ordered Ge0.5Si2.5N4 (space group Pm, monoclinic) (under biaxial strain of +0.8% in the (001) plane) was studied in GGA-PBEsol, where its longest Si–neighbour distance in the first coordination sphere equals 1.766 Å and its strain perpendicular to the (001) plane equals -0.605 %. In5P2As3 (space group Imm2) (+2% biaxial strain in the (010) plane) was studied in PET-MAD-S 1.6 (machine-learned potential), where its softest optical mode frequency at q = 0 (negative if unstable) equals 46.22 1/cm. Within BLYP, Sb2CoNiO6 (space group P4mm) is found to have an electronic density of states near the Fermi level (within about 0.2 eV) of 0.420 states/eV per atom, a spin polarisation near the Fermi level of -16.76 % and a maximum site-projected spin moment of 0.699 μ_B. Within GGA-PBEsol, ordered Ge0.5Si0.5O2 (space group P-42_1m, tetragonal) (under biaxial strain of +2.4% in the (001) plane) is found to have a cell volume per atom of 8.9 Å³ per atom. Within r²SCAN, Au4BClN2 (space group P4/mmm, tetragonal) is found to have an electronic density of states near the Fermi level (within about 0.2 eV) of 0.147 states/eV per atom. ordered Mg0.75Zn0.25Se (space group Pm-3m, cubic) was studied in SevenNet-l3i5 (machine-learned potential), where its Voigt–Reuss–Hill shear modulus equals 33.53 GPa, its Young's modulus E in the Hill approximation equals 86.24 GPa, its elastic constant C11 equals 107.4 GPa, its elastic constant C12 equals 47.15 GPa and its elastic constant C44 equals 36.02 GPa. Na2La2Ti3O10 (space group I4/mmm) (+4.5% biaxial strain in the (001) plane) was studied in GGA-PBEsol, where its elastic strain energy equals 37.20 meV per atom and its mean biaxial stress (tension positive) equals 10.47 GPa. As measured, unstrained Cu2O (Pn-3m) has a band gap of 2.17 eV (0 K). cuprite (cuprous oxide) (under biaxial strain of +1% in the (111) plane) was studied in PBE0, where its calculated E_gap equals 2.71 eV. Within r²SCAN, the Ta-W-Ru compound TaWRu (space group Amm2, orthorhombic) is found to have an electronic density of states near the Fermi level (within about 0.2 eV) of 0.774 states/eV per atom. Within GGA-PBE, ordered Hf0.5Zr0.25Ti0.25Si (space group Pm, monoclinic) (under biaxial strain of -1.6% in the (010) plane) is found to have an electronic density of states near the Fermi level (within about 0.2 eV) of 0.244 states/eV per atom, an elastic strain energy of 7.790 meV per atom and a mean biaxial stress (tension positive) of -4.754 GPa. Mg2ZnO3 (space group P-6m2) was studied in rigid-ion Morse (force field), where its cell volume per atom equals 11.1 Å³ per atom. Within r²SCAN, GeIn2O7Si (space group Cm, monoclinic) is found to have a calculated E_gap of 3.16 eV.